Computed values

Compound	Space group	System	Method	Remark	Result	expt.
Ru2LaAsSi	I4mm, tetragonal	-	HSE12s+SOC	-	theoretical VBM–CBM gap 0.0 eV	-
CrMnWReTa4	Pmm2, orthorhombic	superlattice, 1/1 stacking	PET-OMat-S (machine-learned potential)	-	volume 16 Å^3/atom	-
SnAuCu	I4/mmm, tetragonal	-	HSE03+SOC	-	electronic density of states near the Fermi level (within about 0.4 eV) 0.267 states/eV per atom	-
Pd3S	Cmcm, orthorhombic	-	PET-MAD-S 1.6 (machine-learned potential)	-	volume 16 Å^3/atom	-
Sr2BaTeSeS	P1, triclinic	superlattice, 1/1 stacking	DFT (PBEsol)	doubtful	electron effective mass m* 0.39 m_0	-
CoCrTi2	P4/mmm, tetragonal	-	MACE-MPA-0 (machine-learned potential)	-	bulk elastic modulus 169 GPa	-
ZnAuPt2Sr2Ba2	P-6m2, hexagonal	superlattice, 2/2 stacking	PET-OMat-S (machine-learned potential)	-	E_f -0.6 eV/atom	-
Cd3S2Se	Cc, monoclinic	-	DFT (PBEsol)	-	median photon energy hν for optical transitions 5.088 eV	-
Sc3TiNiPt	P4/mmm	1 + 1 superlattice	MACE-MPA-0 (machine-learned potential)	-	volume 18 Å^3/atom	-
LaFI2	-	2D slab, bilayer, parallel stacking, I over La	HSE06+D3	-	electron affinity 3.4 eV	-
FeMn3Ta4	Pmmm, orthorhombic	-	PBEsol+DMFT	-	largest persistent d-electron local moment in the paramagnet 0.644 μ_B; largest instantaneous d-shell magnetic moment 1.769 μ_B; mass enhancement m*/m 1.520	-
Ru3WTa4	P4/mmm, tetragonal	-	DFT (PBEsol)	-	volume 16 Å^3/atom	-
ordered GeHf0.5Zr0.5O3	Pc, monoclinic	superlattice, 2/2 stacking	r2SCAN meta-GGA	-	volume 14 Å^3/atom	-
ordered Mg0.5Zn0.5O	P3m1, trigonal	superlattice, 1/1 stacking	HSE06 hybrid DFT	-	theoretical VBM–CBM gap 3.5 eV	Mg0.5Zn0.5O (alloy): band gap = 4.5 eV (film)
In4AuAg	P-3m1, trigonal	superlattice, 2/2 stacking	r2SCAN meta-GGA	-	volume 23 Å^3/atom	-
ordered AgZn0.5Cd0.5In0.5Ga0.5	Pm, monoclinic	superlattice, 1/1 stacking	r2SCAN+SOC	-	electronic density of states near the Fermi level (within about 0.4 eV) 0.293 states/eV per atom	-
TaSbRh6	P4/mmm, tetragonal	superlattice, 1/1 stacking	r2SCAN meta-GGA	-	mass density 12.91 g cm⁻³; ⟨dNN⟩ 2.720 angstrom; unit-cell parameter a 3.894 angstrom; lattice constant c 7.804 angstrom; average distance from Ta to its 12 nearest neighbors 2.724 angstrom; average distance from Sb to its 12 nearest neighbors 2.787 angstrom	-
IrCoTi8	P21/m, monoclinic	superlattice, 2/2 stacking	MACE-MPA-0 (machine-learned potential)	-	volume 16 Å^3/atom	-
TiS	P-6m2	-	HSE06 hybrid DFT	-	electronic density of states near the Fermi level (within about 0.4 eV) 0.133 states/eV per atom	-
NiCoTa4	Cmme, orthorhombic	superlattice, 1/1 stacking	LAK	-	electronic density of states near the Fermi level (within about 0.4 eV) 0.857 states/eV per atom	-
CoPdSi2	P21	-	r2SCAN meta-GGA	-	mass density 7.511 g cm⁻³; ⟨dNN⟩ 2.380 angstrom; unit-cell parameter a 4.599 angstrom; b-axis lattice constant 4.619 angstrom; lattice constant c 4.614 angstrom; β (conventional cell) 91.97 °	-
ordered Zn0.5Cd0.5Se	R3m, rhombohedral	superlattice, 1/1 stacking	Stillinger-Weber (force field)	-	volume 25 Å^3/atom	-
Ni4BC	P-3m1, trigonal	superlattice, 2/2 stacking	DFT (PBEsol)	-	theoretical VBM–CBM gap 0.0 eV	-
IrGeP	Pmn21, orthorhombic	-	r2SCAN0	-	volume 16 Å^3/atom	-
PbSnPt10	Pmma, orthorhombic	superlattice, 2/2 stacking	r2SCAN meta-GGA	-	electronic density of states near the Fermi level (within about 0.4 eV) 0.796 states/eV per atom	-
LaCl2I	P21/m, monoclinic	-	r2SCAN meta-GGA	-	E_f -2.5 eV/atom	-
Ag2BaSbAs	I4mm, tetragonal	superlattice, 1/1 stacking	TM	doubtful: it includes the strain energy of another functional's geometry	E_f -0.5 eV/atom	-
Ag4Au2PtNi	Pc, monoclinic	superlattice, 2/2 stacking	PBEsol+DMFT	-	largest persistent d-electron local moment in the paramagnet 0.595 μ_B; largest instantaneous d-shell magnetic moment 1.045 μ_B; mass enhancement m*/m 1.983	-
CrVTi10	P-62m, hexagonal	superlattice, 2/2 stacking	r2SCAN meta-GGA	-	volume 17 Å^3/atom	-
Ni6PdCoGe4	P4mm, tetragonal	superlattice, 2/2 stacking	r2SCAN meta-GGA	-	mass density 9.017 g cm⁻³; ⟨dNN⟩ 2.334 angstrom; unit-cell parameter a 3.500 angstrom; lattice constant c 24.30 angstrom; average distance from Co to its 9 nearest neighbors 2.576 angstrom; average distance from Pd to its 9 nearest neighbors 2.687 angstrom	-
ordered PdPbSe0.5S0.5	Pc, monoclinic	superlattice, 2/2 stacking	MACE-MPA-0 (machine-learned potential)	doubtful: it relaxed to a cell whose proportions differ from the given one's by over 8%	VRH shear modulus G 15.25 GPa; E_Hill 42.17 GPa; largest normal-mode wavenumber at the simulation cell's Brillouin-zone center 216.1 cm-1; isotropic Poisson ratio (VRH) 0.383; vL (polycrystal) 2.958 km/s; transverse elastic wave velocity in the polycrystal 1.290 km/s	-
SnMgPbSe3	P3m1, trigonal	-	HSE06 hybrid DFT	-	theoretical VBM–CBM gap 0.5 eV	-